compound  space group  functional  result
YMgRh4Al2  P4/mmm, no. 123  r²SCAN  states at the Fermi level per eV per atom of its element (Y 4d) 0.16; states at the Fermi level per eV per atom of its element (Rh 4d) 0.25; states at the Fermi level per eV per atom of its element (Al 3p) 0.21
BaMg4AgIn2  R-3m, no. 166  r²SCAN  states at the Fermi level per eV per atom of its element (Ba 5d) 0.73; states at the Fermi level per eV per atom of its element (Ag 4d) 0.017; states at the Fermi level per eV per atom of its element (In 5s) 0.023; states at the Fermi level per eV per atom of its element (In 5p) 0.48
Y2NiIr4Ge3  P-4m2, no. 115  r²SCAN  states at the Fermi level per eV per atom of its element (Y 4d) 0.48; states at the Fermi level per eV per atom of its element (Ni 3d) 0.93; states at the Fermi level per eV per atom of its element (Ir 5d) 0.40; states at the Fermi level per eV per atom of its element (Ge 4s) 0.053; states at the Fermi level per eV per atom of its element (Ge 4p) 0.27
ZrPd5P  P4/mmm, no. 123  r²SCAN  states at the Fermi level per eV per atom of its element (Zr 4d) 0.39; states at the Fermi level per eV per atom of its element (Pd 4d) 0.22; states at the Fermi level per eV per atom of its element (P 3p) 0.47
BaGaGe  P6_3/mmc, no. 194  r²SCAN  states at the Fermi level per eV per atom of its element (Ba 5d) 0.70; states at the Fermi level per eV per atom of its element (Ga 4s) 0.034; states at the Fermi level per eV per atom of its element (Ga 4p) 0.31; states at the Fermi level per eV per atom of its element (Ge 4s) 0.026; states at the Fermi level per eV per atom of its element (Ge 4p) 0.22
AgAu5In  C2/c, no. 15  r²SCAN  states at the Fermi level per eV per atom of its element (Ag 4d) 0.047; states at the Fermi level per eV per atom of its element (Au 5d) 0.089; states at the Fermi level per eV per atom of its element (In 5s) 0.15; states at the Fermi level per eV per atom of its element (In 5p) 0.51
SrIr  P6_3/mmc, no. 194  r²SCAN  states at the Fermi level per eV per atom of its element (Sr 4d) 0.13; states at the Fermi level per eV per atom of its element (Ir 5d) 0.29
LaC  C2/m, no. 12  r²SCAN  states at the Fermi level per eV per atom of its element (La 5d) 0.50; states at the Fermi level per eV per atom of its element (La 4f) 0.097; states at the Fermi level per eV per atom of its element (C 2p) 0.20